Simulation summary

Q: What does r2SCAN+rVV10 give for a surface O atom (bonded to Si, and to Mo of the adsorbate; 0.4 Å below the adsorbate-free surface's top heavy atom) beside the adsorbed product of the step O-H* + MoCl5 → O-MoCl4* + HCl on SiO₂(101) (α-cristobalite, single SiOH: 4.9 nm⁻²) (coverage = 0.61/nm2) (remark: the product may have lower forms)?
A: The bond length O-Si is 1.68 Å and the bond length O-Mo (to the adsorbate) is 1.79 Å.